Simulation summary

Crystal & Symmetry & Theory & Result \\
\hline
MgSb & Pnma, No. 62 & r2SCAN+rVV10 & ΔE_f -0.31 eV atom⁻¹ \\
Ti2Mn4Al3 & P-3m1, No. 164 & r2SCAN meta-GGA & Mn–Al nearest-neighbor distance 2.55 Å; Ti–Mn nearest-neighbor distance 2.61 Å \\
ordered Hf0.25Zr0.75 & Pmm2, No. 25 & r2SCAN meta-GGA & theoretical band gap 0.00 eV \\
La2Cu3Ga2 & C2/m, No. 12 & r2SCAN meta-GGA & occupation n_4s per Ga atom 1.2; centroid of the occupied Ga 4s PDOS (E_F = 0) -6.18 eV; occupation n_4p per Ga atom 2.5; centroid of the occupied Ga 4p PDOS (E_F = 0) -2.09 eV \\